Simulation summary

With DFT (r2SCAN), we obtain for Y3AsO6 in R-3 an elastic shear modulus of 59 GPa and a Young's modulus of 156 GPa.
Calculations on Al32Ge16Te15S in P-4 with HSEsol yield a calculated fundamental gap including spin–orbit effects of 1.36 eV, a density ρ of 3.98 g/cm^3 and an energy relative to the most stable decomposition products of 8 meV/atom.
With DFT (r2SCAN), we obtain for Th3Pd2Si4 in C2/m a V/N of 21.1 Å3/atom.
Calculations on the mercury hafnium nitride HgHf4N3 in P63/mmc with DFT (r2SCAN) yield a density ρ of 14.15 g/cm^3, an energy relative to the most stable decomposition products of 22 meV/atom, an E_coh of 6.51 eV/atom and a total density of states (TDOS) at E_F of 0.34 per eV per atom.
Calculations on La3Ni2Ga3 in C2/m with DFT (r2SCAN) yield a surface energy γ of the lowest-energy face in its most stable termination of 0.71 J/m^2.
Calculations on MgIrO4 in P21/c with DFT (PBEsol) yield an elastic shear modulus of 68 GPa and a Young's modulus of 181 GPa.
Calculations on the strontium bismuth oxide Sr6BiO8 in Fm-3m with DFT (r2SCAN) yield an elastic shear modulus of 51 GPa and a Young's modulus of 128 GPa.
Calculations on the rubidium gold oxide Rb4AuO4 in I4/m with DFT (r2SCAN) (remark: the magnetic order is undecided) yield a max. atomic moment of 0.24 Bohr magnetons, a μ_0M of 0.06 T and an E(lowest non-FM order) − E(FM) of 1 meV per magnetic atom.